Computed values

compound	case	method	remark	result
GaP	Pᵢ, in its lowest form at each charge	HSE	it may have changed its form; a charge isn't stable at this strain; not checked against measurements	(+1/0) transition level above the valence band maximum under +2% biaxial (001) in-plane strain, for the lowest-energy orientation 1.105 eV
CHCO* → CHC* + O* on Mo(111)	-	RPBE//rev-vdW-DF2	not checked against measurements	reaction energy E_rxn, non-interacting separate adsorbates -0.86 eV
HfO2/SiO2 on Si0.75Ge0.25(001) strained to Si	O atom (bonded to 1 Si at 1.60 Å and 2 Hf at 2.09 to 2.23 Å; 0.1 Å into the amorphous HfO2 from the SiO2/HfO2 interface nearest the channel's lower face) in a stack	PBEsol ΔSCF on HSE06 geometries	atoms' shifts narrowly missed their lab check; one small model of the interface; the alloy is an ordered stand-in; includes this model's interface dipole	ΔEB(O 1s) relative to the average inside the amorphous SiO₂ on the upper channel face -0.50 eV; initial-state term of the O 1s XPS chemical shift, measured from the mean peak position within the amorphous SiO₂ layer on the upper channel surface 0.01 eV; screening term in ΔEB(O 1s), with zero at the interior mean of the a-SiO₂ film on the top surface of the channel -0.51 eV
amorphous La₂Si₂O₇ network	reaction La-O + H2O → La-OH + H-O of one molecule with one La-O bond, at one 2.16 Å bond picked for a low transition state, with the attacked La bonded to 6 O, and the leaving O to 3 La at angles of 127° and 138° to the bond	PBE0-D3(BJ) on r²SCAN+rVV10 geometries	a learned potential made the glass	calculated Eg (Γ point, unreacted cell without the molecule) 6.68 eV; calculated Γ–Γ gap of the periodic cell at the reactant-complex geometry 6.76 eV
CH₃NC(CH₃)NCH_ads on ruthenium (101̄1)	-	RPBE//rev-vdW-DF2	the same calculation in rev-vdW-DF2 missed its lab check	formation energy referenced to gas-phase CH₄, NH₃ and H₂ 4.68 eV
thermal ALD of iridium films on the Ir(111) substrate by sequential exposures to [Ir(acac)3] and Si₂H₆	doses: 10 Pa for 2 s then 100 Pa for 10 s, with 5 s purges, acac: acetylacetonate	a mean-field microkinetic model on r²SCAN+rVV10//rev-vdW-DF2 (worse than guessing on published processes)	this model missed its lab check; the model has no sink for the precursor's carbon, so any that stays limits growth; no growth of Ir, with solid Ir3Si5 favoured; that may be false, as this functional puts deposition too far uphill	net growth per cycle (GPC) of Ir at 100 °C 0.00 atoms/nm²; net growth per cycle (GPC) of Ir at 200 °C 0.00 atoms/nm²
gas-phase dissociation SnF4(SMe2) → SnF3(SMe2) + F	-	B2GP-PLYP-D3(BJ)//ωB97X-D3(BJ)	not checked against measurements	bond cleavage energy at 0 K 4.65 eV
(110) surface of silicon with every outermost atom terminated by a single hydrogen atom	etch step (*Si)(*SiH)2SiH + HF(g) → (*SiH)2SiHF + *SiH (HF breaking the Si-Si back bond), 1.25 nm² cell	RPBE//r²SCAN+rVV10	r2SCAN+rVV10 missed its lab check on barriers	activation energy from the adsorbed state 1.98 eV; E(TS) − E(separated reactants) 1.98 eV; energy barrier for the reverse reaction 2.32 eV
GaN	Cu_Ga, net spin 2 μB at charge 0 and 1 μB at charge -1	HSE	-	(0/-1) defect level above the top of the valence band 1.00 eV; (0/-1) defect level below the bottom of the conduction band 2.21 eV
gaseous SnCl3(acac)	name: (acetylacetonato)trichlorotin	ωB97X-D3(BJ)	-	shortest central atom–ligand distance d(Sn–Cl) 2.295 Å; longest center-to-ligand Sn–Cl distance 2.319 Å; shortest central atom–ligand distance d(Sn–O) 2.040 Å; longest center-to-ligand Sn–O distance 2.120 Å; minimum bond angle θ(Cl–Sn–Cl) 98 °; maximum Cl-Sn-Cl angle 121 °
gaseous BHBr	name: bromohydridoboron	PBE0-D3(BJ)//ωB97X-D3(BJ)	-	AIE 7.60 eV
gas-phase reaction RuBr3 + SiH4 → RuHBr2 + SiH3Br	-	transition-state theory on ωB97M-V//PBE0-D3(BJ)	not checked against measurements; oxidative addition wasn't searched	decadic logarithm of the rate per molecule (s⁻¹) at T = 200 °C with 100 Pa of the co-reactant 1.9; decadic logarithm of the rate per molecule (s⁻¹) at T = 300 °C with 100 Pa of the co-reactant 2.1; decadic logarithm of the rate per molecule (s⁻¹) at T = 400 °C with 100 Pa of the co-reactant 2.2